HSE gives ordered Ba0.5Ca0.5ZrO3 (space group P4/mmm) a theoretical band gap of 4.73 eV. r²SCAN gives ordered Hf0.75Ti0.25N (space group Cmmm) (ε_biax = +1% in the (100) plane) a volume of 11.2 Å³ per atom.